Relaxed structures from a DFT study of Ni on Ti's site in SrTiO3 (I4/mcm)

They can include metastable forms, forms that only their symmetry keeps from distorting, and reference structures, such as a clean host or a free molecule. Many lattices were held, and may come from another functional. Learned potentials proposed many of the starting structures, and made any amorphous part.

A supercell with the defect (1 Ni, 78 O, 26 Sr and 25 Ti atoms), relaxed in r2SCAN:
130
Lattice="11.0356 -5.5178 0 8.2767 8.2767 3.913 -2.7588 2.759 11.7386" pbc="T T T"
Sr 11.035 -2.808 1.929
O 8.315 -2.714 1.948
O 5.549 -0.055 1.938
Sr 2.713 0.004 1.935
O 11.061 -0.049 1.941
O 2.78 2.808 1.939
Sr 8.278 0 1.968
Sr 5.516 2.764 1.97
O 6.881 1.433 3.848
O 9.635 -4.175 3.87
Ti 8.277 -2.761 3.915
O 4.217 -1.421 3.94
O 9.732 -1.422 3.941
O 6.979 -1.323 3.933
O 12.5 -1.318 3.936
Ti 5.512 -0.002 3.926
Ti 11.036 -0.008 3.925
O 4.127 1.349 3.858
O 9.646 1.348 3.858
O 1.362 1.439 3.854
O 12.402 1.431 3.86
O 15.167 1.363 3.86
Ti 2.75 2.755 3.925
Ti 8.275 2.759 3.933
Ti 13.803 2.755 3.931
O 4.225 4.124 3.926
O 9.715 4.12 3.932
O 15.233 4.109 3.933
O 6.969 4.194 3.929
O 12.46 4.202 3.93
Ti 5.534 5.522 3.929
Ti 11.034 5.527 3.937
O 9.614 6.909 3.881
O 6.926 6.975 3.874
O 2.792 2.716 5.849
Sr 16.615 2.759 5.838
Sr 8.279 5.572 5.843
O 8.293 8.252 5.801
O 8.3 -2.799 5.882
Sr 11.034 -2.759 5.881
Sr 2.757 0 5.879
Sr 8.276 0.002 5.883
Sr 13.8 0.001 5.881
O 5.556 0.057 5.854
O 11.059 0.051 5.857
O 8.3 2.705 5.85
O 13.815 2.725 5.853
Sr 5.517 2.765 5.88
Sr 11.032 2.762 5.879
Sr 13.796 5.516 5.881
O 5.545 5.577 5.851
O 11.069 5.585 5.851
Ti 8.279 -2.754 7.843
O 6.877 -1.427 7.794
O 9.631 -1.331 7.794
Ti 5.517 0.004 7.841
Ti 11.034 0.007 7.841
O 1.454 1.332 7.831
O 6.976 1.332 7.85
O 12.495 1.332 7.844
O 4.217 1.433 7.845
O 9.739 1.437 7.845
O 15.252 1.44 7.841
Ti 2.753 2.762 7.846
Ti 8.272 2.763 7.843
Ti 13.801 2.759 7.838
O 1.358 4.094 7.775
O 6.873 4.094 7.772
O 12.392 4.098 7.775
O 4.115 4.194 7.769
O 9.633 4.196 7.761
O 15.152 4.198 7.788
Ti 5.516 5.52 7.839
Ti 11.031 5.516 7.842
O 6.976 6.856 7.829
O 9.732 6.962 7.827
Ti 8.276 8.274 7.831
O 8.303 8.333 9.739
O 8.301 -2.72 9.819
O 11.064 -0.05 9.771
Sr 2.763 0.004 9.798
O 5.542 -0.049 9.77
Sr 8.277 -0.034 9.819
Sr -0.035 2.764 9.818
O 2.795 2.807 9.767
Sr 5.521 2.764 9.796
O 8.307 2.823 9.766
Sr 11.035 2.764 9.795
O 13.816 2.81 9.77
Sr 2.758 5.519 9.795
O 5.544 5.476 9.761
Sr 8.275 5.521 9.793
O 11.05 5.476 9.764
Sr 13.794 5.521 9.796
Sr 5.52 8.279 9.791
Ti 5.525 -0.007 11.745
O 4.144 1.328 11.695
O 9.64 1.34 11.683
O 1.369 1.423 11.673
O 6.892 1.41 11.684
O 12.382 1.41 11.697
Ni -2.741 2.765 11.732
O 4.109 6.853 11.685
O 6.879 6.947 11.671
O 9.631 6.86 11.688
O 12.393 6.95 11.676
O 6.986 -1.38 11.75
O 9.676 -1.438 11.754
Ti 11.025 0.004 11.75
Ti 2.753 2.764 11.758
Ti 8.277 2.762 11.757
Ti 13.802 2.768 11.757
O 4.204 4.098 11.756
O 9.727 4.098 11.765
O 15.243 4.091 11.763
O 1.436 4.17 11.759
O 6.963 4.182 11.757
O 12.482 4.185 11.756
Ti 5.516 5.527 11.761
Ti 11.039 5.522 11.764
Ti 8.275 8.279 11.764
O 6.97 9.709 11.756
O 13.826 2.727 13.681
Sr 11.039 2.761 13.71
Sr 8.276 5.521 13.714
Sr 13.846 5.521 13.741
O 5.55 5.579 13.675
O 11.057 5.585 13.681
O 8.287 8.246 13.675
Sr 5.521 8.323 13.742
